According to PBEsol+SOC, U2SbAsSe2(010) (P21/m, monoclinic) (8.0 Å thick layer) (remark: doubtful: differences from other cells or methods may come from unequal k-meshes, smearings or other settings) has a largest spin moment on one atom of 1.874 μB and a largest orbital moment on one atom, in size of 2.838 μB. According to PBEsol+U, UNCl (P4/nmm) has a largest spin moment on one atom of 2.009 μB. At the HISS level, CaMnOS(100) (Cmc21, orthorhombic) (9.4 Å thick layer) (remark: not the ground state) shows a largest spin moment on one atom of 4.217 μB. According to HISS, the (001) surface of VNbO4 (I41/a) (7.6 Å film) has a largest spin moment on one atom of 1.629 μB.